Calculated properties

formula; case; method; energy penalty for distorting the sheet [eV]
lone calcium adatom on suspended monolayer 1H-WSe2 with one W and three of its coordinating Se atoms missing, cut from the upper surface; at the top of the penetration barrier; r²SCAN+rVV10; 1.56
one calcium atom on an unsupported 1H-phase MoTe2 monolayer with one tellurium vacancy on the upper side; at the top of the penetration barrier; r²SCAN+rVV10; 4.28